DFT results

## ordered Sn0.5Si0.5C [No. 186], +1.5% shear strain between [1-100] and [0001]
GW (G₀W₀@PBE) results
computed min. direct gap: 2.847 eV

## aktashite (Cu6Hg3As4S12), +1.5% uniaxial strain along [0001], other dimensions held
revPBE+D3(BJ) results
computed min. direct gap: 0.429 eV

## Ho2VS5 [No. 55]
PBE results
volume per atom: 19.3 Å³/atom

## rhombohedral LN [No. 161], -2.4% biaxial strain in the (11-20) plane
HSE06@PBE results
computed min. direct gap: 5.450 eV
experiment: unstrained LiNbO3 (R3c): smallest direct gap 3.9 eV (single crystal, 298 K, direct transition)

## BiAlO3 [No. 161], on the lattice of BiFeO3
PBE results
average nearest-neighbor distance ⟨d_NN⟩: 1.978 Å
avg. NN distance at the Al site (6 neighbors): 2.019 Å

## IrV3O8 [No. 12]
r2SCAN results
density: 6.577 g cm⁻³
average nearest-neighbor distance ⟨d_NN⟩: 1.908 Å
lattice parameter a: 9.109 Å
length of lattice vector b: 5.699 Å
lattice parameter c: 4.601 Å
angle between the a and c axes of the conventional cell: 90.32 °

## hcp copper [No. 194], -1.6% biaxial strain in the (0001) plane
MEAM (force field) results
remark: without LO-TO splitting
top zone-centre optical mode: 221 1/cm

## GeSiO4 [Cmmm], -1.5% biaxial strain in the (001) plane
PBEsol results
lowest optical phonon frequency at Γ (imaginary shown as negative): 176.9 1/cm
relative permittivity ε_r (electronic contribution, averaged over directions): 3.852

## ordered Sc0.6Ga0.2Al0.2N [No. 107]
PBEsol results
remark: without LO-TO splitting
top zone-centre optical mode: 754 1/cm

## tetragonal barium titanium oxide, +1.8% shear strain between [110] and [001]
PBEsol results
remark: doubtful: the cells may differ in a second way, such as a distortion that only some of them made, so their differences needn't come from the stated change
E_strain: 0.388 meV atom⁻¹
stress in shear: 1.609 GPa

## orthorhombic tridymite (SiO2) [C2221], +3% uniaxial strain along [010]
r2SCAN results
hole conductivity effective mass (directional harmonic mean): 4.288 m_0
E_strain: 2.972 meV atom⁻¹
uniaxial stress (+ tensile, − compressive): 2.240 GPa

## CuSe2NbO7 [No. 63]
PBE+D3(BJ) results
lowest optical phonon frequency at Γ (imaginary shown as negative): -151.3 1/cm